Calculated properties

With r2SCAN meta-GGA, we obtain for orthorhombic Ga4NSb3 (Pmm2) a D(E) averaged from about 0.2 eV below to about 0.2 eV above EF of 0.081 states/eV per atom.
With r2SCAN meta-GGA, we obtain for orthorhombic SnGe4 (Imma) (biaxial ε∥ = +2.4%, (100) plane) a D(E) averaged from about 0.2 eV below to about 0.2 eV above EF of 0.058 states/eV per atom, an elastic strain energy of 11.73 meV atom⁻¹ and an avg. in-plane stress (+ = tension) of 3.000 GPa.
With BEEF-vdW, we obtain for Ca3PdAs4 (Immm) (on the lattice of Sr3PdAs4) a D(E) averaged from about 0.2 eV below to about 0.2 eV above EF of 0.349 states/eV per atom.
Calculations on tetragonal AgSb (I41/amd) with r2SCAN meta-GGA yield a D(E) averaged from about 0.2 eV below to about 0.2 eV above EF of 0.402 states/eV per atom, a free-carrier plasma energy averaged over all directions of 6.285 eV, a basal-plane Drude plasma energy ħω_p of 5.366 eV, an intraband plasma energy for polarisation parallel to the c axis of 7.804 eV, an orientation-averaged ρλ product of 12.24 10⁻¹⁶ Ω m² and a ρλ perpendicular to the c-axis of 16.41 10⁻¹⁶ Ω m².
With r2SCAN meta-GGA, we obtain for AlScCu2O2Te2 (P4mm) a D(E) averaged from about 0.2 eV below to about 0.2 eV above EF of 0.229 states/eV per atom.
Calculations on cubic Hf2MnPd (Fm-3m) with vdW-DF-cx yield a D(E) averaged from about 0.2 eV below to about 0.2 eV above EF of 0.840 states/eV per atom and a mean Fermi velocity ⟨vF⟩ of 3.673 10⁵ m/s.
With rev-vdW-DF2, we obtain for ε-Ag3Sn (Pmmn) (+1.5% uniaxial strain along [010]) a D(E) averaged from about 0.2 eV below to about 0.2 eV above EF of 0.263 states/eV per atom.
With r2SCAN meta-GGA, we obtain for cubic Sc3Au (Pm-3n) a D(E) averaged from about 0.2 eV below to about 0.2 eV above EF of 1.016 states/eV per atom.
Calculations on monoclinic Zr2SSe2Te (Cm) with rVV10 yield a D(E) averaged from about 0.2 eV below to about 0.2 eV above EF of 0.105 states/eV per atom, a VRH shear modulus G of 20.13 GPa, a polycrystalline Young's modulus (Hill) of 49.76 GPa and a ν_VRH of 0.236.
With DFT (PBEsol), we obtain for rhombohedral BaCuZnIn (R3m) a D(E) averaged from about 0.2 eV below to about 0.2 eV above EF of 0.689 states/eV per atom, a mean Fermi velocity ⟨vF⟩ of 4.209 10⁵ m/s, a VRH shear modulus G of 19.22 GPa, a polycrystalline Young's modulus (Hill) of 50.44 GPa, an elastic stiffness c11 of 87.78 GPa and an elastic stiffness c12 of 31.96 GPa.
With r2SCAN meta-GGA, we obtain for Sc2MoAl2Ga (C2/m) (+3.6% shear strain between [010] and [100]) a D(E) averaged from about 0.2 eV below to about 0.2 eV above EF of 0.704 states/eV per atom, an elastic strain energy of 6.122 meV atom⁻¹ and a shearing stress of 3.065 GPa.
With BLYP, we obtain for tetragonal TiPdAl5 (P4/mmm) a D(E) averaged from about 0.2 eV below to about 0.2 eV above EF of 0.498 states/eV per atom.
Calculations on cubic IrPdCuGa (F-43m) (pressure: 5 GPa) with DFT (PBEsol) yield a D(E) averaged from about 0.2 eV below to about 0.2 eV above EF of 0.346 states/eV per atom and a mean Fermi velocity ⟨vF⟩ of 5.708 10⁵ m/s.
Calculations on monoclinic Ta2NbCN2 (Cm) with SG4 yield a D(E) averaged from about 0.2 eV below to about 0.2 eV above EF of 0.452 states/eV per atom.
With r2SCAN meta-GGA, we obtain for Au2CrO2 (P-3m1) (-1% biaxial strain in the (0001) plane) (remark: doubtful) a D(E) averaged from about 0.2 eV below to about 0.2 eV above EF of 0.373 states/eV per atom.
With HSE06 hybrid DFT, we obtain for monoclinic Ti2GeSi3 (C2) a D(E) averaged from about 0.2 eV below to about 0.2 eV above EF of 0.289 states/eV per atom.